First-principles data

Sc2In2AlN5 (space group Imm2), (010) surface, 6.9 Å film
functional: AM05
remark: doubtful: it includes the strain energy of another functional's geometry
surface energy: 1.05 J/m²

orthorhombic NiGe (space group Pnma), (001) surface, 11.7 Å film
functional: DFT (LDA)
calculated band gap: 0.00 eV